Calculated properties

DFT-r2SCAN run on Tl3ClBr2 [C2/m, no. 12] finished: computed widest DOS gap near the Fermi level EF = 2.556 eV, computed energy separation between the highest filled and lowest empty states = 2.556 eV
DFT-HSE06 run on FeAuZn(101) surface [P4/nmm, no. 129], film 11.3 angstroms in thickness finished: magnetic moment per atom = 0.99 μ_B/atom
TASK run on Sc2S2Se [Immm, no. 71], substitutional phosphorus on the selenium site (P_Se), site fraction 1/7 (remark: doubtful: differences from other cells or methods may come from unequal k-meshes, smearings or other settings) finished: largest single-site spin moment (m_max) = 0.388 μB
MACE-MPA-0+D3(BJ) (machine-learned potential) run on KHfO3 [C2/m] finished: volume = 14.3 A^3/atom
DFT-HSE06 run on NiO2, 2D sheet finished: CBM depth below vacuum = 6.56 eV
DFT-HSE06 run on La2AuCu2 [P4/mbm], neutral Cu vacancy, 30-atom cell finished: density of states within about 0.4 eV of the Fermi energy = 0.654 states/eV per atom
DFT-PBEsol run on orthorhombic perovskite BaTiO3, neutral missing oxygen atom (v_O) (next to 2 Ti), calculated in a cell of 30 atoms (remark: doubtful: the moment doesn't fit the electron count, so bands are partly filled on this k-mesh) finished: net magnetic moment of the simulation cell (spin only) = 1.181 μB, largest single-site spin moment (m_max) = 0.144 μB
DFT-HSE06 run on La2IrNi4Sb3 [P-4m2, no. 115], neutral missing lanthanum atom (v_La), 30-atom supercell, elemental reference states (remark: doubtful: it includes the strain energy of another functional's geometry) finished: formation energy E_f = 4.76 eV
DFT-r2SCAN run on VOF2 [Pnn2, no. 34], substitutional nitrogen on the oxygen site (N_O), site fraction 1/8 finished: net magnetic moment of the simulation cell (spin only) = 7 μB, largest single-site spin moment (m_max) = 0.818 μB
SG4 run on Sr2N2F [C2/c], (010) surface, 8.4 Å film finished: electron work function = 1.93 eV
DD-r²SCANH run on Tl2ReCl6 [Fm-3m, no. 225], substitutional oxygen on the chlorine site (O_Cl), site fraction 1/24 (remark: not the ground state; doubtful) finished: computed widest DOS gap near the Fermi level EF = 2.705 eV, computed energy separation between the highest filled and lowest empty states = 2.705 eV, net magnetic moment of the simulation cell (spin only) = 4.986 μB, largest single-site spin moment (m_max) = 2.674 μB
DFT (LDA) run on LaBi2Sb2 [Cmcm] finished: formation energy from the elements = -0.47 eV per atom